According to ωB97X-D3(BJ), the saddle point for the gas-phase Pt(CH3O)(CH3)(CO)2 + CH3OH → Pt(CH3O)2(CO)2 + CH4 protonolysis reaction (reaction path with 2S+1 = 1) has a Pt···C separation in the bond undergoing cleavage of 2.43 angstrom, a Mayer bond order of the breaking Pt–C bond of 0.40, a H···O separation in the bond undergoing cleavage of 1.26 angstrom, a Mayer bond order of the breaking H–O bond of 0.38, a r_Pt–O (forming bond) of 2.25 angstrom and a BO_Mayer(Pt–O) of the forming bond of 0.29.
At the ωB97X-D3(BJ) level, the PtH(CH2CHCH2)···CH2CHCH2SiH2SiH3 product complex formed by gas-phase ligand exchange between Pt(CH2CHCH2)2 and Si2H6 (singlet spin state) shows a distance between the Pt and C atoms whose bond is broken in the reaction of 3.48 angstrom, a Pt–C Mayer BO (bond cleaved in the reaction) of 0.00, a distance between the Si and H atoms whose bond is broken in the reaction of 1.97 angstrom, a Si–H Mayer BO (bond cleaved in the reaction) of 0.27, a platinum–hydrogen distance for the bond that the reaction forms of 1.61 angstrom and a Mayer bond order (MBO) of the Pt–H bond created during the reaction of 0.63.
According to ωB97X-D3(BJ), the transition state of the gas-phase protolysis Pt(CH3)3Cp + CH3C(O)OH → Pt(CH3C(O)O)(CH3)2Cp + CH4 (reaction path with 2S+1 = 1) has a Pt···C separation in the bond undergoing cleavage of 2.29 angstrom, a Mayer bond order of the breaking Pt–C bond of 0.47, a H···O separation in the bond undergoing cleavage of 1.26 angstrom, a Mayer bond order of the breaking H–O bond of 0.42, a r_Pt–O (forming bond) of 2.18 angstrom and a BO_Mayer(Pt–O) of the forming bond of 0.36.
At the ωB97X-D3(BJ) level, the homogeneous gas reaction in which PtH(CH3)(CO)2 and AlH3 swap ligands to yield PtH2(CO)2 and AlH2(CH3) shows a distance between the Pt and C atoms of the reacting bond in the first reactant of 2.09 angstrom, a Mayer bond order (MBO) of the reactive Pt–C bond in the first reactant of 0.86, a Hirshfeld charge of Pt in the first reactant of 0.19 e, a length of the reacting Al–H bond in the second reactant of 1.59 angstrom, a Mayer bond order of the second reactant's reacting aluminum–hydrogen bond of 0.95 and a Hirshfeld (stockholder) charge of aluminum in the second reactant of 0.49 e.
According to ωB97X-D3(BJ), gaseous Pt(CO)2(PMe3) (name: dicarbonyl(trimethylphosphine)platinum) has a centre-to-ligand Pt–C distance of 1.921 angstrom, a Pt–P interatomic distance of 2.308 angstrom, a ∠C–Pt–C of 128 degrees, a narrowest C–Pt–P angle of 115 degrees and a maximum C–Pt–P valence angle of 117 degrees.